Task: estimate the PBE0-D3(BJ)//ωB97X-D3(BJ) result for an intermediate of the gas-phase ligand exchange RuF5 + AlCl3 → RuClF4 + AlCl2F (quartet, with both the old and the new bonds, off the path) (remark: not checked against measurements; spin-contaminated).
Answer: relative enthalpy ΔH at 298 K (isolated reactants taken as zero) -194.9 kJ/mol